Formula  Method  Remark  Standard deviation over sites beside voids of the effective correlation energy U [eV]
interstitial molecular O<sub>2</sub> in amorphous In-Ga-Zn-O with In:Ga:Zn of 5:1:6  hybrid DFT (HSE06)  a learned potential made the glass; not checked against measurements, and a related check on crystals missed  0.34
an interstitial O2 molecule in amorphous In-Zn oxide (In:Zn = 1:1)  HSE06 (relaxed in HSE06)  a learned potential made the glass; not checked against measurements, and a related check on crystals missed; the sites that gave a value needn't be typical  0.41